Computed values

With HSE, we obtain for Ba4Y2ScInSe10 (Cm) (remark: doubtful: it includes the strain energy of another functional's geometry) a ΔH_mix relative to Ba2YInSe5 (Cmc21) and Ba2YScSe5 (Cmc21) of 5.697 meV atom⁻¹.